[r²SCAN+rVV10] Na2MgI2Br2 (space group Cmmm): Mg–Br nearest-neighbor distance = 2.72 Å, Mg–I nearest-neighbor distance = 2.93 Å, Na–Br nearest-neighbor distance = 2.96 Å
[r²SCAN+U] silver iron fluoride (Ag3FeF7) (space group Cmmm): Fe–F nearest-neighbor distance = 1.92 Å, Ag–F nearest-neighbor distance = 2.17 Å